DFT results

Within HSE06, the Si-site vacancy in the interface region of SiO₂ on a 4H-SiC(112̄0) substrate (0.7 Å into 4H-SiC from interface 1, site bonded to 3 C + 1 O) (remark: one site in one model; the defect moves or rebonds away from this site; includes a wider rearrangement of the stack; its rebonding leaves an atom further out short of a bond; this method missed its lab check) is found to have an effective correlation energy U (charge 0) of -0.27 eV, an effective correlation energy U (charge -1) of 0.51 eV and an effective correlation energy U (charge -2) of -0.27 eV.